DFT results

At the vdW-DF2 level, ZrLi2KCsSe4 in P2, #3 shows an energy of mixing from Cs2Li2ZrSe4 and K2Li2ZrSe4 in the C222 structure of 3.755 meV/atom.